Within HSE06, O on As's site next to a vacancy of Ga in zinc-blende GaAs in F-43m (charge -1, spin 1/2, about Cs symmetry, nucleus: As with 4 Ga at 2.45 to 2.47 Å, 4.16 Å from the atom with the most spin, mean of 2 alike, the higher in isotropic coupling's size of 2 such) (remark: rough, as it's sensitive to the k-mesh) is found to have an eQV_zz/h at the ⁷⁵As nucleus of -6.38 MHz and an EFG asymmetry (V_xx − V_yy)/V_zz of 0.71.